PBEsol gives α-germanium (at 6 GPa) a lattice constant a of 5.534 Å, a density of 5.694 g/cm³, a mean distance to the nearest neighbour of 2.396 Å, a shortest distance from Ge to its first shell of neighbours of 2.396 Å, a longest distance from Ge to its first shell of neighbours of 2.396 Å and a change in volume of -7.167 %. As measured, Ge (diamond cubic, Fd-3m) at ambient pressure has a density of 5.323 g/cm³ (293 K). As measured, Ge (diamond, Fd-3m) at ambient pressure has a = 5.66 Å (300 K).